Calculated properties

Q: What does PBE give for B3 AgCl (remark: doubtful: it includes the strain energy of another functional's geometry)?
A: The energy relative to the rock-salt phase is -28.18 meV per atom.

Q: What does r2SCAN give for PbSe (Cmcm, no. 63) (remark: doubtful: it includes the strain energy of another functional's geometry)?
A: The energy relative to the rock-salt phase is 44.98 meV per atom.

Q: What does SevenNet-0 (machine-learned potential) give for wurtzite CdSe (P6₃mc, no. 186) (remark: doubtful: it includes the strain energy of another functional's geometry)?
A: The energy relative to the rock-salt phase is -152.8 meV per atom.

Task: estimate the MACE-MPA-0 (machine-learned potential) result for GeSe (F4̄3m, no. 216) (remark: doubtful: it includes the strain energy of another functional's geometry).
Answer: energy relative to the rock-salt phase 208.9 meV per atom

Q: What does rVV10 give for B4 MgS (relaxed from Cmc2_1) (remark: doubtful: it includes the strain energy of another functional's geometry)?
A: The energy relative to the rock-salt phase is -5.33 meV per atom.

Task: estimate the PBE+D3 result for SrO (P6₃/mmc, no. 194) (initially P63/mmc).
Answer: energy relative to the rock-salt phase 80.00 meV per atom

Q: What does PBEsol give for zinc-blende MgO (remark: doubtful: it includes the strain energy of another functional's geometry)?
A: The energy relative to the rock-salt phase is 151.0 meV per atom.

Q: What does vdW-DF2 give for zinc-blende LiBr?
A: The energy relative to the rock-salt phase is -13.22 meV per atom.

Q: What does rev-vdW-DF2 give for GeTe (P6₃mc, no. 186)?
A: The energy relative to the rock-salt phase is 167.9 meV per atom.

Q: What does PBE give for CdTe (P63/mmc)?
A: The energy relative to the rock-salt phase is -32.22 meV per atom.

Task: estimate the TPSS result for NbN (P6₃mc, no. 186) (remark: doubtful: it includes the strain energy of another functional's geometry).
Answer: energy relative to the rock-salt phase 317.1 meV per atom

Task: estimate the r2SCAN result for YP (F4̄3m, no. 216) (remark: doubtful: it includes the strain energy of another functional's geometry).
Answer: energy relative to the rock-salt phase 554.7 meV per atom

Task: estimate the optB88-vdW result for orthorhombic GeS (Pnma) (remark: doubtful: it includes the strain energy of another functional's geometry).
Answer: energy relative to the rock-salt phase -51.01 meV per atom

Task: estimate the SevenNet-0 (machine-learned potential) result for wurtzite InSb (starting from the wurtzite structure).
Answer: energy relative to the rock-salt phase -104.0 meV per atom

Q: What does SevenNet-0 (machine-learned potential) give for BaO (P4/nmm, no. 129)?
A: The energy relative to the rock-salt phase is 154.8 meV per atom.

Task: estimate the PET-OMAD-S (machine-learned potential) result for LiCl (F4̄3m, no. 216).
Answer: energy relative to the rock-salt phase 20.07 meV per atom